Computed values

Crystal; Symmetry; Functional; Result
Al₂Au₃Cu₂; #71; r2SCAN; "unscreened free-carrier plasma energy ħω_p 6.67 eV; smallest eigenvalue of the unscreened plasma frequency tensor 6.16 eV; lowest-energy plasmon 13.24 eV; localized surface plasmon resonance quality factor −ε_1/ε_2 at 633 nm 0.29; solar-weighted absorptance of an optically thick sample 31 %; daylight transmittance of a 10 nm film 22 %"
Mg3AgIn; Pm-3m; r2SCAN; "unscreened free-carrier plasma energy ħω_p 6.06 eV; lowest-energy plasmon 10.84 eV; localized surface plasmon resonance quality factor −ε_1/ε_2 at 633 nm 1.1; solar-weighted absorptance of an optically thick sample 19 %; daylight transmittance of a 10 nm film 17 %; mean imaginary dielectric constant ε₂ due to interband transitions at wavelengths of 800 to 2500 nm 67"
ScTiZn₂; #123; r2SCAN; "unscreened free-carrier plasma energy ħω_p 3.36 eV; smallest eigenvalue of the unscreened plasma frequency tensor 2.86 eV; lowest-energy plasmon 14.23 eV; solar-weighted absorptance of an optically thick sample 48 %; daylight transmittance of a 10 nm film 22 %; hyperbolic window width 0.00 eV"
La2CuAl7; P-4m2; r2SCAN; "unscreened free-carrier plasma energy ħω_p 2.69 eV; smallest eigenvalue of the unscreened plasma frequency tensor 2.39 eV; lowest-energy plasmon 13.56 eV; localized surface plasmon resonance quality factor −ε_1/ε_2 at 633 nm 0.14; solar-weighted absorptance of an optically thick sample 37 %; daylight transmittance of a 10 nm film 17 %"
Ni₂Sc₂Sn; #65; r2SCAN; "unscreened free-carrier plasma energy ħω_p 4.79 eV; smallest eigenvalue of the unscreened plasma frequency tensor 3.05 eV; lowest-energy plasmon 14.04 eV; localized surface plasmon resonance quality factor −ε_1/ε_2 at 633 nm 0.04; solar-weighted absorptance of an optically thick sample 42 %; daylight transmittance of a 10 nm film 30 %"
La2Ni3Zn5; P-4m2; r2SCAN; "unscreened free-carrier plasma energy ħω_p 4.43 eV; smallest eigenvalue of the unscreened plasma frequency tensor 2.00 eV; lowest-energy plasmon 12.37 eV; localized surface plasmon resonance quality factor −ε_1/ε_2 at 633 nm 0.56; solar-weighted absorptance of an optically thick sample 33 %; daylight transmittance of a 10 nm film 26 %"
C₂SbSc₄Si; #187; r2SCAN; "unscreened free-carrier plasma energy ħω_p 4.78 eV; smallest eigenvalue of the unscreened plasma frequency tensor 1.04 eV; lowest-energy plasmon 14.33 eV; localized surface plasmon resonance quality factor −ε_1/ε_2 at 633 nm 0.09; solar-weighted absorptance of an optically thick sample 46 %; daylight transmittance of a 10 nm film 32 %"
Ir₃La₂RhSi₄; #115; r2SCAN; "unscreened free-carrier plasma energy ħω_p 3.85 eV; smallest eigenvalue of the unscreened plasma frequency tensor 2.01 eV; lowest-energy plasmon 16.38 eV; localized surface plasmon resonance quality factor −ε_1/ε_2 at 633 nm 0.04; solar-weighted absorptance of an optically thick sample 44 %; daylight transmittance of a 10 nm film 31 %"
RhSiTi; #189; r2SCAN; "unscreened free-carrier plasma energy ħω_p 2.43 eV; smallest eigenvalue of the unscreened plasma frequency tensor 1.86 eV; lowest-energy plasmon 19.09 eV; solar-weighted absorptance of an optically thick sample 45 %; daylight transmittance of a 10 nm film 22 %; hyperbolic window width 0.00 eV"
ZrPtAl; P-62c; r2SCAN; "unscreened free-carrier plasma energy ħω_p 2.05 eV; smallest eigenvalue of the unscreened plasma frequency tensor 1.20 eV; lowest-energy plasmon 16.93 eV; solar-weighted absorptance of an optically thick sample 44 %; daylight transmittance of a 10 nm film 17 %; hyperbolic window width 0.11 eV"
Al₂Ni₂Sc; #129; r2SCAN; "unscreened free-carrier plasma energy ħω_p 4.41 eV; smallest eigenvalue of the unscreened plasma frequency tensor 2.75 eV; lowest-energy plasmon 15.85 eV; localized surface plasmon resonance quality factor −ε_1/ε_2 at 633 nm 0.19; solar-weighted absorptance of an optically thick sample 37 %; daylight transmittance of a 10 nm film 31 %"
AgAu₇Ba₂; #115; r2SCAN; "unscreened free-carrier plasma energy ħω_p 3.70 eV; smallest eigenvalue of the unscreened plasma frequency tensor 2.74 eV; localized surface plasmon resonance quality factor −ε_1/ε_2 at 633 nm 0.59; solar-weighted absorptance of an optically thick sample 42 %; daylight transmittance of a 10 nm film 43 %; hyperbolic window width 0.00 eV"